Within WC, a (100)-oriented film of HfNi₄W (about 8 Å thick ({001} on the underlying tetragonal axes), with Pt for the outermost Ni) is found to have a density of electronic states g(E) within roughly 0.2 eV on either side of the Fermi level of 0.874 states/eV per atom.
monoclinic LiPd₃Pt₆ in Pm, no. 6 was studied in PET-OMat-S (machine-learned potential), where its E_f equals -0.18 eV/atom.